Calculated properties

* ScZr2ZnN (P4/mmm): PBEsol minimum optical phonon frequency ω_min at the Γ point (imaginary modes negative) 130.8 cm^-1
* Sc2ZnAl (P4/mmm): HSE06 minimum optical phonon frequency ω_min at the Γ point (imaginary modes negative) 154.1 cm^-1
* ordered Ba0.5Sr0.5Te (P4/mmm), under 2 GPa: r2SCAN minimum optical phonon frequency ω_min at the Γ point (imaginary modes negative) 43.80 cm^-1, κl,avg (300 K) 8.293 W/m·K, basal-plane (⊥ c) lattice thermal conductivity at room temperature 8.666 W/m·K, κL,c(300 K) 7.546 W/m·K, isotropic average of the lattice thermal conductivity tensor at room temperature in the absence of isotopic disorder 8.512 W/m·K
* ordered AlAs0.6Sb0.4 (Imm2): PBEsol minimum optical phonon frequency ω_min at the Γ point (imaginary modes negative) 55.04 cm^-1
* ordered Mg0.5Zn0.5S0.75Te0.25 (P3m1), under 2 GPa: PET-MAD-S 1.6 (machine-learned potential) minimum optical phonon frequency ω_min at the Γ point (imaginary modes negative) 36.60 cm^-1
* Zr2WRh (P4/mmm): HSE06 minimum optical phonon frequency ω_min at the Γ point (imaginary modes negative) 118.0 cm^-1
* SnPtS2Se2 (C2/m), -0.8% axial strain in the [001] direction: HSE06+D3(BJ) minimum optical phonon frequency ω_min at the Γ point (imaginary modes negative) 87.07 cm^-1
* AuB (I4/mmm), keeping the PtB lattice: HSE06 minimum optical phonon frequency ω_min at the Γ point (imaginary modes negative) 42.24 cm^-1
* B3N2P (Imm2): GFN1-xTB (tight binding) minimum optical phonon frequency ω_min at the Γ point (imaginary modes negative) 352.2 cm^-1
* SnMo3S2Se6 (P3m1): r2SCAN+D3(BJ) minimum optical phonon frequency ω_min at the Γ point (imaginary modes negative) 14.68 cm^-1
* Ta2Li (P21/m): HSE06 minimum optical phonon frequency ω_min at the Γ point (imaginary modes negative) 56.32 cm^-1
* ordered Mg0.5Hg0.5C2N2S2 (I-4), keeping the CdHgC4N4S4 lattice: r2SCAN minimum optical phonon frequency ω_min at the Γ point (imaginary modes negative) 34.61 cm^-1, ε∞ (isotropic average) 3.258, n∞ (orientational average) 1.805, birefringence (ne − no) -0.183